First-principles data

compound, case, theory, remark, closest bonding distance of adsorbate C to surface In [Å], closest bonding distance of adsorbate Ga to surface F [Å], largest Ga-C bond length change upon adsorption [Å]
"GaMe3 adsorbed on fluorinated bixbyite In2O3(111), with 10.1 F per nm²", associative (non-dissociative) adsorption at 0.56 nm⁻², r²SCAN+rVV10, "one of several forms of this termination; at best metastable, as a reacted form is lower in r2SCAN+rVV10; a bond of the surface opens", 2.56, 2.03, 0.096